| formula | case | functional | remark | result |
|---|---|---|---|---|
| Si2N2O with an amorphous structure | reaction Si-N + HF → Si-F + H-N of one molecule with one Si-N bond, attack on Si bonded to 4 N, cleaving one typical 1.75 Å bond to N that links 3 Si, at 109° and 121° to that bond | r2SCAN+rVV10 | a learned potential made the glass | computed gap of the cell at Γ (before the molecule comes) 4.11 eV; computed gap of the cell at Γ (with the molecule beside it, before it reacts) 4.09 eV |
| AlN with an amorphous structure | reaction Al-N + HCl → Al-Cl + H-N of one molecule with one Al-N bond, for one 1.85 Å bond chosen for a low-energy transition state, attacked Al bonded to 4 N, leaving N bonded to 4 Al at 88°, 92° and 113° to that bond | PBE0-D3(BJ) on r2SCAN+rVV10 geometries | a learned potential made the glass | computed gap of the cell at Γ (before the molecule comes) 4.21 eV |
| OSG (SiCOH) with one methyl group per Si atom (modeled as Si22C22O33H66) | reaction Si-O + HCl → Si-Cl + H-O of one molecule with one Si-O bond, scissile bond 1.65 Å, one site picked for low product energy, Si reaction center bound to 3 O and 1 C, departing O bound to 2 Si at 128° from the scissile bond | PBE0-D3(BJ) on r2SCAN+rVV10 geometries | the glass is a bond-switching model | computed gap of the cell at Γ (before the molecule comes) 7.60 eV; computed gap of the cell at Γ (with the molecule beside it, before it reacts) 7.66 eV; computed gap of the cell at Γ (at the transition state) 7.36 eV; computed gap of the cell at Γ (in the product) 7.70 eV |
| Al3O3N with an amorphous structure | reaction Al-N + H2O → Al-OH + H-N of one molecule with one Al-N bond, scission of one typical 1.78 Å bond, first shell of attacked Al: 2 O + 2 N, of departing N: 4 Al, Al–N–Al angles involving this bond 94°, 110° and 116° | PBE0-D3(BJ) on r2SCAN+rVV10 geometries | a learned potential made the glass | computed gap of the cell at Γ (before the molecule comes) 5.47 eV; computed gap of the cell at Γ (with the molecule beside it, before it reacts) 5.59 eV |
| amorphous HfO2 | reaction Hf-O + HF → Hf-F + H-O of one molecule with one Hf-O bond, at one 2.17 Å bond picked as typical, with the attacked Hf bonded to 7 O, and the leaving O to 4 Hf at angles of 101°, 106° and 130° to the bond | PBE0-D3(BJ) on r2SCAN+rVV10 geometries | a learned potential made the glass; the molecule splits at another bond first; the attacked bond doesn't fully break | computed gap of the cell at Γ (in the product) 6.16 eV |
| OSG network (SiCOH) of composition Si32C16O48H32 whose bridging units are 25% CH2 | reaction Si-C + NH3 → Si-NH2 + H-C of one molecule with one Si-C bond, for one representative 1.85 Å Si–C bond, attacked Si coordinated by 2 O and 2 C, leaving C by 2 H and 2 Si, at 110°, 110° and 111° to the breaking bond | PBE0-D3(BJ) on r2SCAN+rVV10 geometries | the glass is a bond-switching model | computed gap of the cell at Γ (before the molecule comes) 7.17 eV; computed gap of the cell at Γ (with the molecule beside it, before it reacts) 7.21 eV; computed gap of the cell at Γ (at the transition state) 6.36 eV; computed gap of the cell at Γ (in the product) 6.91 eV |
| HfAl2O5 with an amorphous structure | reaction Al-O + H2O → Al-OH + H-O of one molecule with one Al-O bond, for cleavage of one typical Al–O bond of length 1.77 Å, Al center bound to 4 O, departing O bound to 2 Al and 1 Hf, angles at O of 113° and 142° to the bond | PBE0-D3(BJ) on r2SCAN+rVV10 geometries | a learned potential made the glass; the attacked bond doesn't fully break | computed gap of the cell at Γ (in the product) 6.53 eV |
| hydrogenated amorphous silicon, with 10% H (modelled as H12Si108) | reaction Si-Si + NH3 → Si-NH2 + H-Si of one molecule with one Si-Si bond, at one 2.33 Å bond picked as typical, with the attacked Si bonded to 4 Si, and the leaving Si to 4 Si at angles of 98°, 99° and 102° to the bond | PBE0-D3(BJ) on r2SCAN+rVV10 geometries | a learned potential made the glass | computed gap of the cell at Γ (before the molecule comes) 2.23 eV; computed gap of the cell at Γ (with the molecule beside it, before it reacts) 2.23 eV; computed gap of the cell at Γ (at the transition state) 1.85 eV; computed gap of the cell at Γ (in the product) 2.10 eV |